Calculated properties

A Si dopant on a N site in wurtzite aluminum nitride (charge +2, spin 3/2, about C3v symmetry, nucleus: N with 4 Al at 1.84 to 1.90 Å, 3.39 Å from the atom with the most spin, mean of 3 alike) was studied in HSE, where its ¹⁴N A-tensor eigenvalue of smallest magnitude equals 1.22 MHz, its ¹⁴N A-tensor eigenvalue of intermediate magnitude equals 1.23 MHz, its A(¹⁴N) principal value (largest in magnitude) equals 3.74 MHz and its core-polarization contribution to the ¹⁴N isotropic hyperfine coupling constant equals -0.72 MHz.
Within HSE, the Pt interstitial in β-silicon nitride [P6_3/m] (charge +1, spin 1/2, about Ci symmetry, nucleus: N with 3 Si at 1.74 to 1.75 Å, 2.67 Å from the atom with the most spin, mean of 2 alike) is found to have a ¹⁴N A-tensor eigenvalue of smallest magnitude of -1.34 MHz, a ¹⁴N A-tensor eigenvalue of intermediate magnitude of -1.37 MHz, an A(¹⁴N) principal value (largest in magnitude) of -1.88 MHz and a core-polarization contribution to the ¹⁴N isotropic hyperfine coupling constant of 0.40 MHz.